First-principles data

Ga3ZnFe4 (space group R-3m, no. 166) was studied in HSE03, where its density of electronic states g(E) within roughly 0.2 eV on either side of the Fermi level equals 0.329 states/eV per atom, its spin polarization ratio near the Fermi energy equals -41.82 % and its largest local spin magnetic moment μ_spin equals 2.946 Bohr magnetons.
chromium diboride (space group R-3m, no. 166) was studied in DFT (r2SCAN), where its lattice parameter a equals 2.907 angstrom, its c-axis lattice parameter equals 19.11 angstrom, its D_calc equals 5.245 g/cm^3, its avg. NN distance rNN equals 1.853 angstrom, its distance from chromium to the closest atom in its first coordination shell equals 2.088 angstrom and its largest Cr–ligand distance in the first coordination shell equals 2.220 angstrom. In experiments on CrB2 (P6/mmm), the density is 5.2 g/cm³ (ceramic, bulk density).
CuK4P2 (space group R-3m, no. 166) was studied in DFT (PBEsol), where its theoretical bandgap energy equals 0.00 eV.
Within rVV10, C5H4N2O3S2 (space group P-1) (at 1.5 GPa) (remark: doubtful: the cell may not be fully relaxed) is found to have a theoretical bandgap energy of 1.92 eV.
Within r2SCAN+D3(BJ), alpha-antimony(III) telluride ([11-20]–[1-100] shear strain: +3.6%) (remark: doubtful: the gap is so narrow that the bands may be crossed or inverted) is found to have a theoretical smallest valence-to-conduction band gap at the same k-point of 0.125 eV.
Within DFT (PBEsol), RuBi2 (space group C2/m) is found to have a density of electronic states g(E) within roughly 0.2 eV on either side of the Fermi level of 0.643 states/eV per atom.
ReWS2Te2 (space group Cm, no. 8) (pressure: 6 GPa) was studied in r2SCAN+D3(BJ), where its cell volume per atom equals 19.6 Å^3/atom.
Within hybrid DFT (HSE06), NiPtRhOs (space group Pmmm, no. 47) ((010) biaxial strain, ε = +1.2%) is found to have a density of electronic states g(E) within roughly 0.2 eV on either side of the Fermi level of 0.802 states/eV per atom and a Fermi-surface average of vF of 6.190 10⁵ m/s.
Within HSE06@PBE, Mg2Si (space group Fm-3m) (+0.8% uniaxial strain along [111]) is found to have a theoretical bandgap energy of 0.59 eV. Experiment gives unstrained Mg2Si (antifluorite, Fm-3m) a band gap of 0.77 eV (0 K).
Within r2SCAN+D3(BJ), C4H12Br4FeP (space group F-43m, no. 216) (pressure: 2 GPa) (remark: doubtful) is found to have an average electron effective mass of 6.85 m0.
V3B4 (space group Immm, no. 71) ([001]–[010] shear strain: +4.5%) was studied in DFT (r2SCAN), where its density of electronic states g(E) within roughly 0.2 eV on either side of the Fermi level equals 0.388 states/eV per atom, its strain energy per atom equals 12.71 meV atom⁻¹ and its shearing stress (τ) equals 10.68 GPa.
Ni3Co3NbTa (space group Amm2, no. 38) was studied in optB88-vdW, where its net spin moment equals 0.07 μB per atom.
NiMnPd6S8 (space group P2/m, no. 10) (+1% [100] uniaxial strain) was studied in BEEF-vdW, where its net spin moment equals 0.23 μB per atom.
Al6Ag2NiCo (space group Amm2, no. 38) was studied in DFT (r2SCAN), where its cell volume per atom equals 14.2 Å^3/atom.
GeCl3 (space group R-3) (at 2 GPa) was studied in GW (G0W0 from HSE06), where its theoretical smallest valence-to-conduction band gap at the same k-point equals 6.888 eV and its median optical transition energy equals 12.20 eV.
Within HSE06+D3, C7H8O2Te (space group P-1, no. 2) (-1.5% [010] uniaxial strain) is found to have a largest O–ligand distance in the first coordination shell of 1.422 angstrom and an average transverse strain of 0.473 %.
Al2NbZr3C2 (space group P3m1, no. 156) ((0001) biaxial strain, ε = -1%) was studied in DFT (r2SCAN), where its cell volume per atom equals 16.4 Å^3/atom.
Within DFT (LDA), CoCr2 (space group Fd-3m, no. 227) (fixed Cr2Ru cell) is found to have a net spin moment of 0.06 μB per atom.
rock-salt zinc selenide (pressure: 4 GPa) was studied in DFT (r2SCAN), where its lattice parameter a equals 5.238 angstrom, its D_calc equals 6.673 g/cm^3, its avg. NN distance rNN equals 2.619 angstrom, its distance from zinc to the closest atom in its first coordination shell equals 2.619 angstrom, its largest Zn–ligand distance in the first coordination shell equals 2.619 angstrom and its volumetric change equals -4.378 %. As measured, ZnSe (zincblende, F-43m) at ambient pressure has a density of 5.27 g/cm³.
Within WC, WTi2Zr (space group P4/mmm, no. 123) is found to have a cell volume per atom of 17.5 Å^3/atom.
1T-palladium ditelluride was studied in DFT (r2SCAN), where its lattice parameter a equals 4.066 angstrom, its c-axis lattice parameter equals 5.261 angstrom, its D_calc equals 7.972 g/cm^3, its avg. NN distance rNN equals 2.719 angstrom, its distance from palladium to the closest atom in its first coordination shell equals 2.719 angstrom and its largest Pd–ligand distance in the first coordination shell equals 2.719 angstrom. Experimentally, PdTe2 (P-3m1) has a = 4.037, c = 5.132 Å (merenskyite) and a density of 8.3 g/cm³ (Cd(OH)2 (C6) type, single crystal, X-ray density).
ditantalum silicide (space group I4/mcm, no. 140) (-1.6% [100] uniaxial strain) was studied in hybrid DFT (HSE06), where its density of electronic states g(E) within roughly 0.2 eV on either side of the Fermi level equals 0.378 states/eV per atom, its strain energy per atom equals 3.391 meV atom⁻¹ and its longitudinal stress in uniaxial tension (+) or compression (−) equals -4.051 GPa.
Within DFT (PBEsol), Al2ZnCo (space group Cmcm, no. 63) is found to have a longitudinal wave velocity of the polycrystalline aggregate of 6.002 km s⁻¹, a transverse sound velocity vt of the polycrystalline aggregate of 3.305 km s⁻¹ and a θD from elastic constants of 461.4 K.
C14H18Br2At2N2 (space group P-1, no. 2) (-1.5% [100] uniaxial strain) was studied in PET-MAD-S 1.6 (machine-learned potential), where its cell volume per atom equals 13.7 Å^3/atom.